DFT results

compound  symmetry  theory  mean bond length at the Ir site for 8-fold coordination [Å]
Ti3Mn3IrRh2Sn3  Imm2  r²SCAN  2.680
Ti3CoIr2Al6  Cmmm  r²SCAN  2.549
RhIr2Ta3Zr6  Cmmm, No. 65  r²SCAN  2.849
Rh2IrTa3Zr6  Cmmm, No. 65  r²SCAN  2.847